Computed values

According to r²SCAN+rVV10, the band of the antisymmetric Si-N stretch of NH bonded to two Si (one mode per cell) at the reacting site after the step N-H* + SiMe3Cl → N-SiMe2Cl* + CH4 on β-Si3N4(0001) with 6.0 NH2/nm² and 6.0 NH/nm² (1.5 nm² cell) (remark: the product may have lower forms) has a bond length averaged over the stretching bonds of 1.706 angstrom, an interatomic force constant along the bond axis, from the Cartesian Hessian of 21.3 eV/Å² and a relative weight of the specified vibration in the band of 70 %. According to PBEsol, the band of the Ge-H stretch of GeH3 bonded to Si (mixed with the Si-H stretch of SiH bonded to three Si; one mode per cell) at the reacting site before the step GeH3* → GeH* + H2(g) (at two bonded surface atoms (Si-GeH3 and Si-H)) on otherwise H-covered Si(110) (1.3 nm² cell) has a bond length averaged over the stretching bonds of 1.533 angstrom.